Relaxed structures from a DFT study of an adatom of Au on free-standing monolayer 1T-PtSe2

They can include metastable forms and reference structures, such as a clean host or a free molecule. Learned potentials proposed many of the starting structures, and made any amorphous part.

A slab (AuPt25Se50, charge -2, net moment 1 μB), relaxed in r2SCAN+rVV10:
76
Lattice="18.4222 0 0 -9.2111 15.9541 0 0 0 19" pbc="T T F"
Se 12.682 1.176 7.459
Se 9.185 1.112 7.601
Se 16.481 1.131 7.583
Se 10.985 4.305 7.616
Se 14.711 4.285 7.59
Se 12.86 7.458 7.64
Se 1.861 13.826 7.641
Se 0.044 4.222 7.721
Se 7.309 4.269 7.715
Se -1.828 7.445 7.653
Se 1.862 7.434 7.705
Se 5.519 7.457 7.74
Se 9.177 7.471 7.712
Se 0.023 10.629 7.673
Se 3.715 10.631 7.711
Se -3.68 10.656 7.727
Se -1.858 13.825 7.721
Se 5.448 1.064 7.783
Se 3.656 4.217 7.79
Se 7.398 10.686 7.82
Se 11.027 10.718 7.839
Se 5.618 13.806 7.751
Se -5.513 13.829 7.941
Se 1.829 0.932 8.016
Se 9.3 13.853 8.024
Pt 11.027 0.024 8.919
Pt 14.689 0.048 8.912
Pt 12.855 3.215 8.892
Pt 14.724 6.39 8.949
Pt 7.373 0.005 9.018
Pt 9.187 3.208 8.975
Pt 16.542 3.213 8.962
Pt 0.001 6.373 9.007
Pt 11.033 6.409 8.997
Pt -5.509 9.557 9.044
Pt -1.819 9.562 9.003
Pt 1.856 9.573 9.017
Pt 0.029 12.765 8.991
Pt 3.703 12.782 9.005
Pt 1.822 3.163 9.146
Pt 5.507 3.188 9.101
Pt 3.677 6.377 9.064
Pt 7.355 6.396 9.054
Pt 5.53 9.582 9.077
Pt 9.216 9.587 9.13
Pt -3.626 12.739 9.128
Pt 18.251 0.055 9.173
Pt 7.39 12.763 9.203
Pt -7.27 12.732 9.329
Pt -5.451 15.927 9.293
Se 11.049 2.141 10.238
Se 14.664 2.155 10.21
Se 3.665 14.956 10.243
Se 7.397 2.119 10.348
Se -1.875 5.334 10.298
Se 9.216 5.32 10.333
Se 12.892 5.319 10.268
Se -3.656 8.48 10.319
Se 0.008 8.501 10.327
Se 1.857 11.714 10.32
Se 0.039 14.897 10.303
Se -0.122 2.191 10.409
Se 1.816 5.342 10.385
Se 5.524 5.331 10.399
Se 3.673 8.513 10.372
Se 7.362 8.502 10.41
Se 11.089 8.496 10.391
Se -1.752 11.661 10.364
Se 5.476 11.701 10.41
Se 3.693 2.158 10.51
Se -5.391 11.584 10.496
Se -3.536 14.844 10.497
Se 9.222 11.697 10.576
Se 7.221 14.861 10.584
Se -6.581 14.479 11.067
Au 9.503 14.746 11.541

A slab (AuPt25Se50, charge -2, net moment 1 μB), relaxed in r2SCAN+rVV10:
76
Lattice="18.4222 0 0 -9.2111 15.9541 0 0 0 19" pbc="T T F"
Se 0.001 4.181 7.833
Se 2.187 0.988 7.913
Se 16.237 0.988 7.912
Se 3.786 4.277 7.889
Se 14.638 4.277 7.888
Se -1.867 7.44 7.887
Se 1.869 7.44 7.887
Se 5.559 7.464 7.932
Se 12.865 7.464 7.932
Se 5.581 1.041 8.035
Se 12.843 1.041 8.034
Se 9.212 1.079 8.002
Se 7.402 4.27 7.972
Se 11.021 4.27 7.972
Se 9.212 7.49 7.969
Se 0.001 10.633 7.966
Se -3.686 10.661 7.997
Se 3.687 10.66 7.997
Se 7.39 10.722 8.007
Se 11.034 10.722 8.007
Se 9.212 13.811 7.981
Se -1.831 13.819 8.054
Se 1.833 13.819 8.054
Se -5.476 13.851 8.1
Se 5.478 13.851 8.099
Pt 0.001 0.251 8.539
Pt 1.914 3.162 9.159
Pt 16.509 3.163 9.159
Pt 0.001 6.337 9.166
Pt 3.703 6.383 9.231
Pt 14.721 6.383 9.231
Pt 5.56 3.205 9.298
Pt 9.212 3.207 9.325
Pt 12.864 3.205 9.298
Pt 7.38 6.409 9.286
Pt 11.043 6.409 9.286
Pt -1.84 9.542 9.269
Pt 1.841 9.542 9.269
Pt -5.528 9.581 9.292
Pt 5.529 9.581 9.292
Pt 9.212 9.627 9.319
Pt -3.654 12.743 9.395
Pt 0.001 12.727 9.355
Pt 3.655 12.743 9.394
Pt -7.319 12.791 9.408
Pt 7.321 12.791 9.408
Pt -1.801 15.945 9.369
Pt 1.803 15.945 9.369
Pt -5.395 15.941 9.458
Pt 5.396 15.941 9.457
Se 0 2.034 10.26
Se -1.831 5.295 10.498
Se 1.833 5.295 10.498
Se 0.001 8.436 10.546
Se 3.703 2.194 10.625
Se 14.72 2.194 10.625
Se 5.529 5.348 10.593
Se 9.212 5.349 10.63
Se 12.894 5.348 10.592
Se -3.667 8.472 10.597
Se 3.669 8.472 10.597
Se 7.369 8.53 10.615
Se 11.055 8.53 10.615
Se 7.385 2.14 10.667
Se 11.039 2.14 10.666
Se -5.487 11.64 10.693
Se -1.801 11.611 10.674
Se 1.802 11.611 10.674
Se 5.489 11.64 10.692
Se 9.212 11.754 10.685
Se 0.001 14.85 10.704
Se -3.543 14.84 10.783
Se 3.545 14.841 10.782
Se -6.873 14.663 11.054
Se 6.875 14.663 11.053
Au 9.212 15.222 11.167
